{"compound": "AlN", "space_group": "P63mc", "system": "cleavage through a sheet of interstitial N in the (10-10) plane, wurtzite structure, 1.62 N per nm² or 1 per 4 primitive cells of the plane, neutral cell, cut between atomic planes 1.79 Å apart, with Al and N outermost on both sides, with N on the relaxed surface after cleaving", "method": "r²SCAN", "remark": "may depend on the slab's thickness; may be a surface state", "ionization energy from the highest occupied level of the N-containing surface [eV]": 5.08}
{"compound": "CaF2", "space_group": "Fm-3m, No. 225", "system": "(311)-oriented surface, fluorite-type structure, 16.4 Å slab, relaxed in the 1×1 cell, a corrugated cut whose sides interlock by 0.82 Å, with F outermost on both sides", "method": "r²SCAN", "remark": "may be a surface state", "ionization potential (IP) of the highest occupied state [eV]": 8.65}
{"compound": "Si", "space_group": "Fd-3m, No. 227", "system": "(111) cleavage through a layer of substitutional P on Si sites, 1.95 P per nm² or 1 per 4 primitive cells of the plane, neutral cell, cut between atomic planes 2.36 Å apart, with P on the relaxed surface after cleaving", "method": "r²SCAN", "remark": "may depend on the slab's thickness; may be a surface state", "ionization energy from the highest occupied level of the P-containing surface [eV]": 5.00}
{"compound": "CdTe", "space_group": "F-43m, No. 216", "system": "(110)-oriented surface, 18.5 Å slab, relaxed in the 1×1 cell, cut between atomic planes 2.32 Å apart, with Cd and Te outermost on both sides", "method": "r²SCAN", "remark": "may be a surface state", "ionization potential (IP) of the highest occupied state [eV]": 5.53}
{"compound": "Al2O3", "space_group": "R-3c, No. 167", "system": "(11-20)-oriented surface, corundum-type structure, 16.6 Å slab, relaxed in the 1×1 cell, cut between atomic planes 0.54 Å apart, with O outermost on both sides", "method": "r²SCAN", "remark": "may be a surface state", "ionization potential (IP) of the highest occupied state [eV]": 7.24}
{"compound": "HfO2", "space_group": "P21/c, No. 14", "system": "(001)-oriented surface, baddeleyite structure, axes a < b < c, β = 100°, 15.6 Å slab, cut between atomic planes 0.21 Å apart, with O outermost on both sides, reconstructed in a cell of 5.11 × 10.36 Å", "method": "r²SCAN", "remark": "may be a surface state", "depth of the highest filled level below the vacuum level (the lower of its 2 distinct values) [eV]": 7.92, "depth of the highest filled level below the vacuum level (the higher of its 2 distinct values) [eV]": 7.99}
{"compound": "BaF2", "space_group": "Fm-3m, No. 225", "system": "(111)-oriented surface, fluorite-type structure, 17.9 Å slab, relaxed in the 1×1 cell, cut between atomic planes 1.79 Å apart, with F outermost on both sides", "method": "r²SCAN", "remark": "may be a surface state", "ionization potential (IP) of the highest occupied state [eV]": 7.64}
{"compound": "SiC", "space_group": "F-43m", "system": "(111) surface, 20.1 Å slab, relaxed in the 1×1 cell, cut between atomic planes 1.89 Å apart, with Si outermost on one side and C on the other", "method": "r²SCAN", "remark": "may depend on the slab's thickness; may be a surface state", "ionisation energy (IE) on the silicon-terminated side [eV]": 5.33, "ionisation energy (IE) on the carbon-terminated side [eV]": 4.94}
{"compound": "MgF2", "space_group": "P42/mnm, No. 136", "system": "(110)-oriented surface, rutile-type structure, 16.3 Å slab, relaxed in the 1×1 cell, cut between atomic planes 0.69 Å apart, with F outermost on both sides", "method": "r²SCAN", "remark": "may be a surface state", "ionization potential (IP) of the highest occupied state [eV]": 9.28}
{"compound": "GaP", "space_group": "F-43m, No. 216", "system": "(110)-oriented surface, 19.3 Å slab, relaxed in the 1×1 cell, cut between atomic planes 1.93 Å apart, with Ga and P outermost on both sides", "method": "r²SCAN", "remark": "may be a surface state", "ionization potential (IP) of the highest occupied state [eV]": 5.53}